Computed values

According to r2SCAN meta-GGA, PtRhTi2 (P4/mmm) has a NN Ti–Pt separation of 2.73 Å and a NN Ti–Rh separation of 2.73 Å.

According to r²SCAN+rVV10, r-boron nitride has a NN B–N separation of 1.44 Å.